Calculated properties

rev-vdW-DF2 predicts that Ru(Me-amd)2(CO)2 adsorbed on Ru(10-15) precovered with 5.9 CH3 per nm² (1.69 nm² cell, Me-amd: N,N'-dimethylacetamidinate) (remark: this method missed its lab check on clean surfaces; the layer rearranges into a higher form than its reference, and a lower one may exist; the search may have missed a lower arrangement of the layer) has an adsorption energy ΔE_ads (exothermic negative) of -2.02 eV.

HSE06 on r2SCAN geometries gives a Zn atom (bonded to 4 O; to 5 O without the defect; 3.71 Å from the defect) at an O vacancy holding one H (charge +1; as H on metal; the missing O was bonded to 3 Ga; nearest metals Ga at 1.6 Å, Ga at 2.0 Å, Ga at 3.0 Å, Ga at 3.1 Å and Zn at 3.3 Å) in amorphous Ga-Zn oxide (Ga:Zn = 5:1) (remark: such values missed their lab check; a learned potential made the glass; includes a lasting rearrangement of the glass) a ⁶⁷Zn quadrupolar coupling constant C_Q of -15.0 MHz.

HSE06 on r2SCAN+rVV10 geometries predicts that an AbA/BcB/CaC/AbA/CaC-stacked 5-layer MoSe2 (stacking notation starts at the bottom, capitals mark anions) (remark: not checked against measurements) has an atom-averaged electrostatic potential of layer 2 minus that of layer 1 (counting from the bottom) of -38.5 mV, an atom-averaged electrostatic potential of layer 3 minus that of layer 2 (counting from the bottom) of -47.8 mV, an atom-averaged electrostatic potential of layer 4 minus that of layer 3 (counting from the bottom) of -46.5 mV and an atom-averaged electrostatic potential of layer 5 minus that of layer 4 (counting from the bottom) of 36.9 mV.

DD-PBE0 on HSE06 geometries gives a complex of an Y-for-Zr substitution and an Y-for-Hf substitution (Y_Zr–Y_Hf) in HfZrO4 (hafnium zirconate) (Pc) (polar orthorhombic phase, Hf and Zr in alternate (001) planes, charge -1, spin 1/2, about C1 symmetry, nucleus: Y with 8 O at 2.15 to 2.98 Å, part of the defect, 2.38 Å from the atom with the most spin) (remark: this charge is never the stable one; the isotropic part lacks core polarization) a ⁸⁹Y isotropic hyperfine coupling constant of 0.95 MHz and a ⁸⁹Y dipolar hyperfine coupling constant T (A∥ = A_iso + 2T) of -0.60 MHz.